Calculated properties

At the r2SCAN+rVV10 with HSE06 band edges level, a Ba3V2O8(01-12)/orthorhombic CaSnO3(001) heterostructure shows a valence band offset of the film with respect to the substrate of -0.36 eV and a conduction band offset of the film with respect to the substrate of 0.78 eV. At the r2SCAN+rVV10 with HSE06 band edges level, a rhombohedral InSe(0001)/SrGd2O4(001) heterostructure (remark: 4f levels left out) shows a valence band offset of the film with respect to the substrate of 0.74 eV and a conduction band offset of the film with respect to the substrate of -3.22 eV. At the r2SCAN+rVV10 with HSE06 band edges level, an Ag2BaS2(10-11)/cubic SrZrO3(100) heterostructure shows a valence band offset of the film with respect to the substrate of 1.70 eV and a conduction band offset of the film with respect to the substrate of -1.17 eV. According to r2SCAN+rVV10, I-42d AgInSe2(103) on I-42d AgAlTe2(103), fit 3 (remark: not checked against measurements) has a valence band offset of the film with respect to the substrate of -0.25 eV and a conduction band offset of the film with respect to the substrate of -1.49 eV. According to r2SCAN+rVV10 with HSE06 band edges, a RuTe2(110)/ThS2(100) heterostructure has a valence band offset of the film with respect to the substrate of 0.41 eV and a conduction band offset of the film with respect to the substrate of -0.54 eV. At the r2SCAN+rVV10 level, I-42d CuInSe2(110) on P-4m2 AlInP2(112) [zincblende (110)], fit 2 (remark: not checked against measurements) shows a valence band offset of the film with respect to the substrate of 0.65 eV and a conduction band offset of the film with respect to the substrate of -1.13 eV. At the r2SCAN+rVV10 with HSE06 band edges level, C2/c Bi2Se3O10(100) on Fm-3m HoN(100) (remark: 4f levels left out) shows a valence band offset of the film with respect to the substrate of -2.80 eV. According to r2SCAN+rVV10 with HSE06 band edges, P42/mnm MnO2(101) on Pnma BaI2(001) has a valence band offset of the film with respect to the substrate of -1.19 eV and a conduction band offset of the film with respect to the substrate of -3.31 eV.